GeSb2Se2Te2, atomically thin sheet, εyy = +2%, other strain components zero, y in-plane and ⊥ shortest lattice vector | HSE06@PBE | computed bandgap energy: 0.73 eV